DFT results

crystal & system & method & remark & result \\
\hline
second transition state of HF$_2$⁻-induced Hf-O bond cleavage, with NH$_4$⁺ present, in the HfO$_2$ cluster model Hf(OH)$_3$-OHf(OH)$_3$ in aqueous solution & 3 further explicit waters, etchant at 1 mol/L, its parts already together, a path on which the metal first binds the new group; at this point: Hf-F forms & ωB97M-V/SMD//B3LYP-D4 & - & Hf-O Wiberg bond order (bond to the leaving group) 0.46; intrinsic atomic orbital charge on the central Hf 1.75 e; intrinsic atomic orbital charge on the leaving O -0.83 e; Hf-F Wiberg bond order (forming bond) 0.11 \\
amorphous-phase In$_2$O$_3$ & O atom (bonded to 4 In; 2.62 Å from the defect) at an O vacancy holding one H (charge +1; as H on metal; the missing O was bonded to 4 In; nearest metals In at 2.2 Å, In at 2.3 Å, In at 2.3 Å, In at 2.6 Å and In at 3.9 Å) & r2SCAN & such values missed their lab check; a learned potential made the glass & quadrupole coupling C_Q of ¹⁷O -2.50 MHz; field-gradient asymmetry η 0.30 \\